First-principles data

At the PBE level, hcp Cd (P63/mmc) (-1% biaxial strain in the (0001) plane) (remark: doubtful) shows a DOS near EF (about ±0.2 eV) of 0.252 states/eV per atom.
At the PBE+rVV10L level, Ca2CuFeO4 (P4/mmm) ((001)-plane biaxial strain: +3.6%, cell clamped out of plane) shows a DOS near EF (about ±0.2 eV) of 0.255 states/eV per atom, a spin polarisation of the electronic states near the Fermi level of -41.63 %, a largest atomic spin magnetic moment of 3.191 μB, a strain energy of 35.54 meV atom⁻¹ and an average in-plane stress (tensile positive) of 12.43 GPa.
At the revPBE level, RuIr (Cmmm) shows a DOS near EF (about ±0.2 eV) of 1.478 states/eV per atom, a Fermi velocity averaged over the Fermi surface of 4.818 10⁵ m/s, a spin polarisation of the electronic states near the Fermi level of -23.75 % and a largest atomic spin magnetic moment of 0.663 μB.
According to r²SCAN, IrNi3Si4 (Pm) has a DOS near EF (about ±0.2 eV) of 0.250 states/eV per atom.
According to LDA, Ca2TiNbO6 (P4/mmm) (constrained to the Sr2TiNbO6 lattice) has a DOS near EF (about ±0.2 eV) of 0.202 states/eV per atom.
At the PBEsol level, CoPtNi2Si4 (Pm) shows a DOS near EF (about ±0.2 eV) of 0.273 states/eV per atom.
According to PBEsol, Cs4SnPBr3 (P-6m2) (remark: doubtful) has a DOS near EF (about ±0.2 eV) of 0.200 states/eV per atom.
According to WC, InAlCO (P3m1) (biaxially strained by +1.2% in the (0001) plane) (remark: doubtful: the average over energy may be far from the value at the Fermi level itself, and can even change the other way) has a DOS near EF (about ±0.2 eV) of 0.139 states/eV per atom.
At the PBEsol level, AgPrH2 (P-3m1) (at a pressure of 1.5 GPa) shows a DOS near EF (about ±0.2 eV) of 2.130 states/eV per atom, a spin polarisation of the electronic states near the Fermi level of 94.50 % and a largest atomic spin magnetic moment of 1.790 μB.
At the optB88-vdW level, eta-Cu2In (P63/mmc) shows a DOS near EF (about ±0.2 eV) of 0.209 states/eV per atom.
According to LDA, Hf2SSe2Te (P3m1) (-1.2% biaxial strain in the (0001) plane) has a DOS near EF (about ±0.2 eV) of 0.213 states/eV per atom.
According to PBE, WMoCSi (Pmm2) has a DOS near EF (about ±0.2 eV) of 0.476 states/eV per atom, a Fermi velocity averaged over the Fermi surface of 3.784 10⁵ m/s, a modulus of rigidity (Hill average) of 111.0 GPa, a Young's modulus (Voigt–Reuss–Hill average) of 289.9 GPa, a Poisson's ratio (Hill) of 0.306 and a vL (polycrystal) of 6.231 km/s.
At the PBEsol level, ordered Ta0.5Nb0.5C (R-3m) (biaxially strained by +1.2% in the (0001) plane) shows a DOS near EF (about ±0.2 eV) of 0.338 states/eV per atom, a Fermi velocity averaged over the Fermi surface of 7.394 10⁵ m/s, a strain energy of 5.849 meV atom⁻¹ and an average in-plane stress (tensile positive) of 7.182 GPa.
At the PBEsol level, TiSi (Cmmm) ([001] axis strained uniaxially by -2%) shows a DOS near EF (about ±0.2 eV) of 0.592 states/eV per atom, a Fermi velocity averaged over the Fermi surface of 4.580 10⁵ m/s, a strain energy of 2.944 meV atom⁻¹ and a uniaxial stress (tension positive) of -3.479 GPa.
At the LDA level, B2 W0.5Mo0.5 (Pm-3m) ([111] axis strained uniaxially by -4.5%) shows a DOS near EF (about ±0.2 eV) of 0.520 states/eV per atom, a strain energy of 38.19 meV atom⁻¹ and a uniaxial stress (tension positive) of -18.80 GPa.
At the PBEsol level, ordered Sn0.2Ge0.2Si0.6 (R3m) shows a DOS near EF (about ±0.2 eV) of 0.055 states/eV per atom.